First-principles data

formula, symmetry, system, functional, result
orthorhombic Zr₃GaC, Cmcm, -, r²SCAN, formation energy -0.8 eV per atom
trigonal Zr₃Ti₃CN₂, P31m, "superlattice, 1/1 stacking", GGA-PBEsol, formation energy -1.1 eV per atom
monoclinic Sr₂CeZrN₄, P2/c, "superlattice, 2/2 stacking", PET-OMat-S+D3(BJ) (machine-learned potential), bulk modulus 135 GPa
tetragonal CoCu₃, I4/mmm, -, MACE-MPA-0 (machine-learned potential), formation energy 0.2 eV per atom